[DFT-PBEsol] Zn2HgS2Te (I-4m2): V/N = 24.0 A^3/atom
[TPSS] PbTiS₃ (No. 221): V/N = 21.4 A^3/atom
[r2SCAN+D3(BJ)] C4H6Se4 (P21/c) (remark: doubtful: the cell's symmetry or starting geometry may have kept it from a lower structure): bulk modulus = 17 GPa
[DFT-r2SCAN] In2B6N5P3 (P3m1): volumetric mass density = 4.539 g/cm^3, mean nearest-neighbor separation = 1.754 Å, lattice parameter a = 3.050 Å, unit-cell parameter c = 20.78 Å, average first-shell bond length around the In site = 2.070 Å
[DFT-PBEsol] Co₂Pt₂Fe (No. 44): magnetization M = 1.37 μB per atom
[DFT (LDA)] C₄H₂N₁₀O₇ (No. 7), at a pressure of 6 GPa (remark: doubtful): conduction-band effective mass = 3.32 m_e
[AK13] Cd₂BiPS₆ (No. 36): conduction-band effective mass = 0.80 m_e
[PET-MAD-S 1.6 (machine-learned potential)] NaInHfF₆ (No. 149), biaxial ε_∥ = +1%, (10-10) plane: total energy per atom referenced to zero strain = 0.372 meV atom⁻¹, half-trace of the in-plane stress tensor (compression negative) = 0.267 GPa